Computed values

[r²SCAN+rVV10] AlCl3 on fluorinated bixbyite Y2O3(111) (9.3 F/nm²), coverage 0.52 per nm², intact (remark: one of several forms of this termination): shortest bond from adsorbate Cl to surface Y = 2.90 Å, shortest bond from adsorbate Al to surface O = 1.75 Å, largest change in Al-Cl bond length on adsorption = 0.110 Å